r2SCAN run on Ta3MoSi2 (Fmm2), neutral H interstitial, 36-atom cell, from the pure elements finished: formation energy = -0.23 eV
r2SCAN+SOC run on PdAg5(100) surface (Cmmm), film 8.1 angstroms in thickness finished: calculated band gap = 0.00 eV
r2SCAN run on Ta2PdC (R-3m), Pd_Ta^{0} defect, 28-atom host supercell finished: density of states within about 0.4 eV of the Fermi level = 0.501 states/eV per atom
LAK run on stannite-type Cu2CdSiTe4, Ag_Cu defect, 1-in-8 replacement (remark: doubtful: it includes the strain energy of another functional's geometry) finished: substitution energy = 0.10 eV